Calculated properties

Compound & Method & Remark & Result \\
\hline
Al(C2H5)3Cl* -> Al(C2H5)3* + Cl* on γ-TiAl(110) with Al termination & harmonic transition-state theory on RPBE//rev-vdW-DF2 & only an estimate, as no saddle converged & log10 of the forward rate constant in s⁻¹ (200 °C) 5.9; log10 of the forward rate constant in s⁻¹ (300 °C) 7.1; log10 of the forward rate constant in s⁻¹ (400 °C) 8.0; log10 of the backward rate constant in s⁻¹ (300 °C, per site at unit coverages) 10.8 \\
the reaction CH3F* → CH3* + F* on Ir(211) & harmonic transition-state theory on rev-vdW-DF2 & this method missed its lab check on barriers & log10 of the forward rate constant in s⁻¹ (200 °C) 0.7; log10 of the forward rate constant in s⁻¹ (300 °C) 2.7; log10 of the forward rate constant in s⁻¹ (400 °C) 4.1; log10 of the backward rate constant in s⁻¹ (300 °C, per site at unit coverages) -8.9; log10 of the reaction probability per collision from the gas (300 °C) -9.2 \\
Cl-transfer step from adsorbed AlH3Cl to the Mo(110) surface, AlH3Cl* → AlH3* + Cl* & harmonic transition-state theory on optB88-vdW//rev-vdW-DF2 & the same calculation in rev-vdW-DF2 missed its lab check on barriers; a bond is so stretched that an adsorbate may be little more than its pieces & log10 of the forward rate constant in s⁻¹ (200 °C) 9.3; log10 of the forward rate constant in s⁻¹ (300 °C) 9.8; log10 of the forward rate constant in s⁻¹ (400 °C) 10.1 \\
H-transfer step from adsorbed CH2CHC to the Rh(111) surface, CH2CHC* → CHCHC* + H* & harmonic transition-state theory on rev-vdW-DF2 & this method missed its lab check on barriers & log10 of the forward rate constant in s⁻¹ (200 °C) 8.4; log10 of the forward rate constant in s⁻¹ (300 °C) 9.2; log10 of the forward rate constant in s⁻¹ (400 °C) 9.8; log10 of the backward rate constant in s⁻¹ (300 °C, per site at unit coverages) 8.4 \\